Computed values

HSE06-D3(BJ) on r²SCAN+rVV10 geometries predicts that NO (one molecule) on hexagonal bilayer SiO2 (free-standing, no defects) (remark: r2SCAN+rVV10 missed its lab check on the few such cases measured; partly strain, at r2SCAN+rVV10's lattice constant) has a permeation TS energy (gas-phase reference) of 0.63 eV, a barrier to pass through the sheet from its deepest physisorption well of 0.74 eV and a barrier height from the potential well within the aperture to the top of the permeation energy profile of 0.57 eV.